First-principles data

Ga3AgLa3 (C2/m, #12)
functional: r²SCAN
remark: metallic, and in good metals electrons carry most of the heat
bulk over shear modulus: 2.07
longitudinal sound speed: 3.65 km/s
transverse sound speed: 1.98 km/s
mean sound speed: 2.21 km/s
Debye temperature: 221 K
minimum lattice thermal conductivity: 0.48 W/(m K)

spinel MgEr2Se4
functional: r²SCAN+rVV10
bulk over shear modulus: 2.79
longitudinal sound speed: 3.89 km/s
transverse sound speed: 1.92 km/s
mean sound speed: 2.15 km/s
Debye temperature: 213 K
minimum lattice thermal conductivity: 0.48 W/(m K)

Ni2Ti2Sb (P4/mbm, #127)
functional: r²SCAN
remark: metallic, and in good metals electrons carry most of the heat
bulk over shear modulus: 2.57
longitudinal sound speed: 5.58 km/s
transverse sound speed: 2.82 km/s
mean sound speed: 3.16 km/s
Debye temperature: 383 K
minimum lattice thermal conductivity: 1.0 W/(m K)

InAl3P4 (P-43m)
functional: r²SCAN
bulk over shear modulus: 1.83
longitudinal sound speed: 6.92 km/s
transverse sound speed: 3.89 km/s
mean sound speed: 4.33 km/s
Debye temperature: 462 K
minimum lattice thermal conductivity: 1.1 W/(m K)